Computed values

Hg3S2Se (P31m) by LDA (remark: doubtful: it includes the strain energy of another functional's geometry) -> formation energy from the elements -0.2 eV per atom
Rb2PdAsP (P2_1/m) by r2SCAN -> formation energy from the elements -0.6 eV per atom
ScInGaAl (Pmmm) by RPA@r2SCAN -> formation energy from the elements -0.4 eV per atom
Ga4Al2P3As3 (P-4m2) by PBEsol -> formation energy from the elements -0.4 eV per atom
La4SeS3Cl4 (Pm) by HSE06 -> formation energy from the elements -2.5 eV per atom
Al2H5F (C2) by RPA@r2SCAN -> formation energy from the elements -0.7 eV per atom
L12 Pt3Pb (Pm-3m) by PBEsol -> formation energy from the elements -0.1 eV per atom
Ge3As4 (P-43m) by TPSS (remark: doubtful: it includes the strain energy of another functional's geometry) -> formation energy from the elements 0.0 eV per atom
B3N2P (I-4m2) by PET-MAD-S 1.6 (machine-learned potential) -> formation energy from the elements -0.6 eV per atom
MoZr3STe7 (P3m1) by r2SCAN (remark: doubtful: it includes the strain energy of another functional's geometry) -> formation energy from the elements -0.9 eV per atom
LuVO4 (Cmcm) by LDA -> formation energy from the elements -3.2 eV per atom
CsAsS2 (Cm) by RPA@r2SCAN (remark: doubtful: it includes the strain energy of another functional's geometry) -> formation energy from the elements -0.6 eV per atom